LaZrNi2P2 (space group P-3m1, #164) / r²SCAN / P-site Vzz: -0.24 ×10²¹ V/m² / phosphorus electric field gradient (EFG) asymmetry parameter: 0.00
MgPdZnIn (space group Pmmm) / r²SCAN / In-site Vzz: -5.98 ×10²¹ V/m² / indium electric field gradient (EFG) asymmetry parameter: 0.86 / size of the In NMR quadrupolar coupling CQ: 112 MHz / max. NQR freq. (In): 17.4 MHz
ordered Ba0.5Sr0.5RhSi (space group P4mm, #99) / r2SCAN+rVV10 / Ba-site Vzz: -10.3 ×10²¹ V/m² / barium electric field gradient (EFG) asymmetry parameter: 0.00 / size of the Ba NMR quadrupolar coupling CQ: 59.0 MHz / max. NQR freq. (Ba): 29.5 MHz / Sr-site Vzz: -4.23 ×10²¹ V/m² / strontium electric field gradient (EFG) asymmetry parameter: 0.00
AgZnPdF6 (space group C2/c, #15) / r²SCAN / Ag-site Vzz: -4.51 ×10²¹ V/m² / silver electric field gradient (EFG) asymmetry parameter: 0.59 / Zn-site Vzz: 3.06 ×10²¹ V/m² / zinc electric field gradient (EFG) asymmetry parameter: 0.05 / size of the Zn NMR quadrupolar coupling CQ: 9.03 MHz / max. NQR freq. (Zn): 2.71 MHz